First-principles data

crystal; symmetry; system; theory; remark; result; observed
SrMgAu₂Ga₂(101̄0) surface; P3̄m1; 7.7 Å film; r2SCAN+SOC; -; electron work function 3.4 eV; -
BaIn2Te4; I422; (100) surface, 12.7 Å film; GGA-PBEsol; -; surface energy σ 0.2 J/m²; -
Mg₂Cd₃Se₂Te₃; Cm; -; PBEsol+D3(BJ); doubtful: it includes the strain energy of another functional's geometry; formation energy from the elements -0.6 eV/atom; -
Co₄Ni₃(0001) surface; P6₃/m; 4.0 Å film; GGA-PBEsol; -; "density of states N(E) averaged over approximately E_F ± 0.2 eV 1.139 states/eV per atom; spin polarization near the Fermi level -75.35 %; largest single-site spin moment (m_max) 1.825 μ_B"; -
BeTe (beryllium telluride); F4̄3m; cobalt atom occupying a beryllium lattice site (Co_Be), 1 in 16; PBEsol+U; -; "computed widest band gap in the vicinity of the Fermi level 1.248 eV; computed highest occupied to lowest unoccupied eigenvalue gap 1.248 eV"; undoped BeTe (F-43m): band gap 2.8 eV (indirect)
Pt₉NiSi₅; I4̄m2; -; GGA-PBEsol; -; density of states N(E) averaged over approximately E_F ± 0.4 eV 0.318 states/eV per atom; -
Pd₂InF₈; C2/m; oxygen atom occupying a fluorine lattice site (O_F) (site 3 of 3), 1 in 24; BEEF-vdW; doubtful: the average over energy may be far from the value at the Fermi level itself, and can even change the other way; density of states N(E) averaged over approximately E_F ± 0.4 eV 0.325 states/eV per atom; -
Ti₂VMo₂(0001) surface; R3̄m; 9.0 Å film; HSEsol; doubtful: it includes the strain energy of another functional's geometry; surface energy σ 2.7 J/m²; -
HfRh₂Cu; P4/mmm; neutral hafnium-on-copper antisite (Hf_Cu), 32-atom cell; r²SCAN; -; "average outward movement of the atoms coordinating the defect site 0.062 Å; largest host-atom relaxation distance 0.176 Å"; -
Ca2H3Br; P-3m1; -; HISS; -; computed band-gap energy 3.1 eV; -
Y₂AgCu₄Ga₃; C222; tin atom occupying a gallium lattice site (Sn_Ga) (4-fold site), 1 in 9; r2SCAN+SOC; -; density of states N(E) averaged over approximately E_F ± 0.4 eV 0.494 states/eV per atom; -
Li₂BaSrSb₂(112̄0) surface; P3̄m1; 9.7 Å film; r²SCAN; -; ionisation energy 3.5 eV; -
In₂GaAs₃; P2₁; aluminum atom occupying a gallium lattice site (Al_Ga), 1 in 4; r²SCAN; -; "computed widest band gap in the vicinity of the Fermi level 0.421 eV; computed highest occupied to lowest unoccupied eigenvalue gap 0.421 eV"; -
Rb₂NaRuF₆; Fm3̄m; neutral vacancy on the fluorine sublattice (V_F), 30-atom cell; r²SCAN; -; "density of states N(E) averaged over approximately E_F ± 0.4 eV 0.265 states/eV per atom; spin polarization near the Fermi level -94.54 %; total spin moment m_s of the cell 4 μ_B; largest single-site spin moment (m_max) 1.391 μ_B"; -
Nb₂WVS₈; Pmm2; -; rVV10; doubtful; magnetic moment per atom 0.2 μB per atom; -
MgCdTeSe; Cc; -; GGA-PBEsol; -; average volume per atom 30 Å^3/atom; -